[RPBE-D3//r2SCAN+rVV10] MeCHO adsorbed on dried amorphous SiO2, with strained, exposed Si and 1.4 free OH per nm², molecular adsorption, coverage 0.69 nm⁻² (remark: the same calculation in r2SCAN+rVV10 missed its lab check; one small patch, and a learned potential made the glass; the surface is metastable, as it has a lower form; at best metastable, as a reacted form is lower in r2SCAN+rVV10): electronic adsorption energy ΔE_ads, exothermic negative = -0.94 eV